Computed values

[DFT-r2SCAN] non-crystalline In–Ga–Zn oxide with [In]:[Ga]:[Zn] = 1:4:1, Ga atom (neighbours O at 1.84, 1.85 and 1.87 Å; H at 1.55 Å; nearest metal Zn at 2.94 Å; 1.55 Å from the defect) at interstitial H (charge -1; as H on metal; nearest metals Ga at 1.5 Å, Zn at 1.7 Å, Ga at 2.9 Å, Ga at 3.3 Å and Ga at 3.4 Å) (remark: such values missed their lab check; a learned potential made the glass; usually not the lowest form at this charge; the sign means little, as η is near 1): nuclear quadrupole coupling constant C_Q of ⁷¹Ga = 10.5 MHz, quadrupolar asymmetry = 0.94